Computed values

Within r2SCAN, a Ga atom (with a share of the trapped electrons; neighbours O at 1.84, 1.90 and 1.93 Å; nearest metal Zn at 2.34 Å; 1.7 Å from the defect) at an O vacancy (charge 0; the missing O was bonded to 2 Ga and 3 Zn; nearest metals Zn at 1.7 Å, Ga at 1.7 Å, Ga at 2.3 Å, Zn at 2.4 Å and Zn at 2.5 Å) in low-density a-InGaZnO4 model with ρ = 5.53 g·cm⁻³ (remark: not checked against measurements; a learned potential made the glass; with the core hole its sign may differ) is found to have an initial-state Ga 1s binding energy relative to the average for gallium in the defect-free film of 0.10 eV and a Ga 1s BE shift (initial state only, same atom, defective minus pristine) of -0.36 eV.